- initially bare InP(110), after adsorbing 4.1 I per nm², 1.47 nm² cell: r2SCAN+rVV10 (remark: a rebuilt layer, which a real surface needn't reach) pre-modification mean Bader charge of surface In that becomes bonded to 1 added I 0.90 e, final-state mean Bader charge of surface indium bonded to 1 added I 1.01 e, average backbond length to P before the modification for surface In bound to 1 of the added I (intact backbonds only) 2.538 Å, mean interatomic distance along intact In–P back bonds in the modified surface, for surface In binding 1 added I 2.580 Å
- clean rutile GeO$_{2}$(110) surface after O → 2 F exchange at 2.8 O sites per nm², periodic surface cell, 1.07 nm² in area: r2SCAN+rVV10 (remark: sensitive to the slab's thickness) pre-modification mean Bader charge of surface Ge that becomes bonded to 1 added F 2.54 e, final-state mean Bader charge of surface germanium bonded to 1 added F 2.61 e, average backbond length to O before the modification for surface Ge bound to 1 of the added F (intact backbonds only) 1.907 Å, mean interatomic distance along intact Ge–O back bonds in the modified surface, for surface Ge binding 1 added F 1.900 Å